DFT results

Task: estimate the PBEsol result for orthorhombic Br₃ClLi₈O₂ (space group Amm2, orthorhombic).
Answer: ΔH_mix relative to Li₄OBr₂ (I4/mmm) and Li₄OCl₂ (I4/mmm) 3.412 meV/atom and harmonic mean of the directional hole effective masses 1.571 m_0

Task: estimate the CAM-B3LYP result for Li4OBrCl (space group Cmcm) (remark: doubtful: it includes the strain energy of another functional's geometry).
Answer: ΔH_mix relative to Li₄OBr₂ (I4/mmm) and Li₄OCl₂ (I4/mmm) 6.145 meV/atom